Simulation summary

Formula & Space group & Case & Functional & Remark & Result \\
\hline
amorphous Ga-Zn oxide (Ga:Zn = 1:2) & - & Ga atom (bonded to 4 O; 3.95 Å from the defect) at interstitial H (charge +1; as a hydroxyl; nearest metals Ga at 2.4 Å, Zn at 2.5 Å, Zn at 2.5 Å, Zn at 2.6 Å and Zn at 2.8 Å) & r2SCAN meta-GGA & such values missed their lab check; a learned potential made the glass; includes a lasting rearrangement of the glass & ⁷¹Ga C_Q 25.2 MHz; electric field gradient asymmetry parameter 0.78 \\
short-circuited Ru/wz-AlN/Ru heterostructure with all layers (0001)-oriented & - & 8 cation planes thick, hcp Ru strained to fit the film, abrupt single-domain model & r2SCAN+rVV10 & not checked against measurements; sensitive to the k-mesh & electric flux density at the center of the film 136.0 μC cm⁻² \\
β-silicon nitride & - & As_Si, charge -1, atom: As with 3 N at 1.86 to 1.90 Å, part of the defect & PBEsol ΔSCF on r2SCAN geometries & such values missed their lab check & As 3d BE shift referenced to the arsenic-on-silicon defect with charge +1 -2.57 eV \\
Sn-O bond breaking by H2O in the water-solvated Sn(OH)3-OSn(OH)3 cluster model of SnO2 & - & 1 further explicit water, in pure water, hydrolysis & ωB97M-V/SMD//B3LYP-D4 & this method missed its lab check; the metal has fewer neighbors than in many solids, so may react far more easily than its film; the metal may hold too few waters; ωB97M-V's barriers on metals are below measured ones; forms with a further bridge, which can be much lower, were left out & effective activation Gibbs energy at 25 °C (maximum rise above the lowest preceding minimum, reactants included) 31.9 kJ mol⁻¹; common logarithm of the transition-state theory (TST) rate per bond per second in pure water at 25 °C 7.2 \\
bare Si(100), with buckled dimers (p(2×2)) & - & B atom (bonded to 3 Cl, and to Si of the surface) of intact adsorbed BCl3, coverage 0.85 per nm² & PBEsol ΔSCF on r2SCAN+rVV10 geometries & not checked against measurements; at best metastable, as a reacted form is lower & B 1s BE shift from B with 3 bonded Cl neighbors in BCl3 vapor -4.27 eV \\
gaseous CF2=CFCH=CH2 & - & name: 1,1,2-trifluoro-1,3-butadiene & r2SCAN-D4//ωB97X-D3(BJ) & this method's mean absolute error is over its lab check's limit & IE_v 8.89 eV; EA (adiabatic) 0.23 eV \\
low-density a-InGaZnO4 model with ρ = 5.24 g·cm⁻³ & - & In atom (bonded to 5 O; 3.69 Å from the defect) at interstitial H (charge +1; as a hydroxyl; nearest metals In at 2.6 Å, In at 2.7 Å, In at 2.7 Å, Zn at 2.7 Å and Zn at 3.6 Å) & r2SCAN meta-GGA & not checked against measurements; a learned potential made the glass; without the cell's charged background, about 0.2 eV higher per unit of positive charge; with the core hole its sign may differ & In 1s BE shift (initial state only) vs. mean In BE of the defect-free film 0.39 eV; ΔEB(In 1s, initial state) with respect to the same site in the defect-free cell 0.02 eV \\
single Pd atom on freestanding 1T-TiS2 monolayer with one S vacancy in the top S layer & - & - & RPBE on r2SCAN+rVV10 geometries & not checked against measurements; assumes that the spin changes freely & crossing barrier from the upper face to the lower face, with the landed adatom as initial state 1.22 eV; out-of-plane diffusion barrier across the sheet from the bottom side, from the landing site 1.31 eV \\
5-atom silver nucleus on the surface of monolayer WSe2 & - & adsorbed without reacting with the surface & r2SCAN+rVV10 & this method missed its lab check; the program warned about an electronic state; the flat form isn't level & energy of the heaped or upright form less the flat-lying form 0.03 eV \\
4H-SiC(11-20), otherwise H-terminated & - & reaction CH3* → CH2* + H* (decomposition of an adsorbed fragment; the group's H moves to a surface C atom that is bonded to its site) at two bonded surface atoms (Si-CH3 and bare C), 1.07 nm² slab cell & transition-state theory on ωB97M-V//r2SCAN+rVV10 & r2SCAN+rVV10 missed its lab check on barriers & lg(k/s⁻¹) at 1100 °C 6.1; lg(k/s⁻¹) at 1350 °C 7.2; lg(k/s⁻¹) at 1600 °C 8.0 \\
the 180° domain wall on (10-10) in wurtzite MgSe & - & the zigzag inversion boundary IDB* & HSE06 on r2SCAN+rVV10 geometries & not checked against measurements; small changes of the gap are unreliable & calculated energy band gap (of a single domain, on the supercell's k-mesh) 3.62 eV; calculated energy band gap (with the walls, on the supercell's k-mesh) 3.58 eV; ΔE_VBM relative to a single domain 0.06 eV; conduction band edge energy referenced to the single-domain conduction band edge 0.02 eV \\
Cu at the Ru(0001)/Ta-terminated WC-type TaN(0001) coincidence interface & - & 1 solute per 1.01 nm², 16:13 surface unit cell match, twist angle 13.9°, TaN strain 2.2% and 2.2% & r2SCAN meta-GGA & not checked against measurements; an idealized interface, with no sites tried inside the TaN; the host has moments that may be an artifact; the conductor would break within itself first & free-surface segregation energy of a substitutional solute in bulk ruthenium, segregated to the TaN fracture surface (negative if bound) -1.14 eV \\
hydroxylated m-HfO2(-111) with 2.3 terminal and 2.3 bridging OH groups per nm² & - & reaction O-H* + SiMe3(OEt) → O-SiMe3* + EtOH (first ligand exchange), 1.31 nm² slab cell & HSE06-D3(BJ)//r2SCAN+rVV10 & not checked against measurements; other bonds change too & reaction energy from separated reactants to separated products -0.50 eV; pre-desorption reaction energy, from separated reactants to adsorbed products -1.35 eV; energy needed to release the adsorbed product into the gas phase 0.86 eV \\
amorphous InGaZnO_x (In/Ga/Zn molar ratio 2/1/1) & - & O atom (bonded to 1 In, 1 Ga and 1 Zn; 2.74 Å from the defect) at an O vacancy holding one H (charge +1; as H on metal; the missing O was bonded to 2 In and 1 Ga; nearest metals In at 2.1 Å, In at 2.1 Å, Ga at 2.8 Å, Zn at 3.7 Å and Ga at 3.9 Å) & HSE06 on r2SCAN geometries & such values missed their lab check; a learned potential made the glass; includes a lasting rearrangement of the glass & ¹⁷O quadrupole coupling constant (C_Q) 5.38 MHz \\
unimolecular decomposition PdOBr⁻ → O⁻ + PdBr in vacuum & - & - & ωB97M-V//ωB97X-D3(BJ) & not checked against measurements; unsure, as CCSD(T) disagrees & dissociation energy at 0 K 4.04 eV \\
Ge & Fd-3m & P on Ge's site at the 30° Shockley partial, Burgers vector 1/6⟨112⟩, line along ⟨110⟩, glide plane (111), core structure: glide set, with its core atoms paired along the line, one defect per 16.1 Å of line & dielectric-dependent r2SCAN hybrid on r2SCAN geometries & the same calculation in r2SCAN missed its lab check in Si; an electronic state is unsure & segregation energy to the dislocation for charge state +1, sign chosen so that positive means attraction 0.29 eV \\
the reaction N2H4* → NH2NH* + H* on Rh(111) precovered with 2.0 CH2CHCH2 per nm² & - & 1.01 nm² cell & RPBE//rev-vdW-DF2 & - & barrier height from the adsorbed reactant to the transition state 0.95 eV; reverse activation barrier from the separately adsorbed products 1.09 eV; ETS(covered) − ETS(clean), both relative to the gas phase 0.27 eV \\
an isolated pair of neutral Cl and Kr atoms & - & lowest electronic state found, spin-unrestricted & scalar-relativistic r2SCAN & - & ⟨S^2⟩ at 0.2 Å separation 0.75; ⟨S^2⟩ at 0.25 Å separation 0.75; ⟨S^2⟩ at 0.3 Å separation 0.75; ⟨S^2⟩ at 0.35 Å separation 0.75; ⟨S^2⟩ at 0.4 Å separation 0.75; ⟨S^2⟩ at 0.45 Å separation 0.76 \\
gas-phase ligand exchange between MoO2Cl2 and Al(CH3)3 to form MoO2(CH3)Cl and Al(CH3)2Cl & - & - & transition-state theory with Eckart tunneling on PBE0-D3(BJ)//ωB97X-D3(BJ) & not checked against measurements; overstated, as the saddle lies below the reactants & log10 k at 100 °C (high-pressure limit, k in cm³ molecule⁻¹ s⁻¹) -10.5; log10 k at 200 °C (high-pressure limit, k in cm³ molecule⁻¹ s⁻¹) -11.5; log10 k at 300 °C (high-pressure limit, k in cm³ molecule⁻¹ s⁻¹) -12.0; log10 k at 400 °C (high-pressure limit, k in cm³ molecule⁻¹ s⁻¹) -12.4 \\
electron-induced dipolar dissociation of gaseous C2HCl3 into Cl⁻ and rearranged CCl2CH⁺ & - & parent molecule: trichloroethylene & CCSD(T)//ωB97X-D3(BJ) & not checked against measurements & thermochemical onset at 0 K 8.97 eV \\
amorphous InGaZnO_x (In/Ga/Zn molar ratio 5/1/6) & - & Ga atom (bonded to 5 O at 1.89 to 1.99 Å), undefected host, quenched structure no. 3 & r2SCAN with semicore states & such values missed their lab check; a learned potential made the glass; the sign means little, as η is near 1 & ⁷¹Ga C_Q -13.7 MHz \\
HCN* on Si-terminated t-WSi2(112) & - & - & optB88-vdW//rev-vdW-DF2 & the same calculation in rev-vdW-DF2 missed its lab check; the surface itself rearranges & ΔE_ads (negative for stable adsorption) -1.53 eV; formation energy referenced to gas-phase CH4, NH3 and H2 1.57 eV \\
gaseous GaBr3(SMe2)⁻ & - & doublet, in loosely held pieces, anion of: tribromo(dimethyl sulfide)gallium & ωB97X-D3(BJ) & - & shortest gallium–bromine distance 2.392 Å; Ga–S distance 5.326 Å \\
the aqueous cleavage of the Si-O bond of Si(OH)3-OSiH3 (a cluster model of SiO2) by water (helped by HF) & - & 3 further explicit waters, etchant at 1 mol/L, associative path & B3LYP-D4/C-PCM & this method missed its lab check & Gibbs free energy increase at 25 °C between the two points that define the ωB97M-V barrier 92.2 kJ mol⁻¹ \\